Calculated properties

## IrY3 (space group Pnma)
r²SCAN results
density: 7.02 g/cm³
energy above competing phases: 2 meV/atom
cohesive energy: 5.47 eV/atom
states at Fermi level: 0.97 per eV per atom

## kesterite Cu2GeTe4Zn
r²SCAN+rVV10 results
density: 6.02 g/cm³
energy above competing phases: 9 meV/atom
cohesive energy: 3.21 eV/atom
states at Fermi level: 0.01 per eV per atom
expt.: Cu2GeTe4Zn (stannite, I-42m): density 6.067 g/cm³ (300 K, X-ray)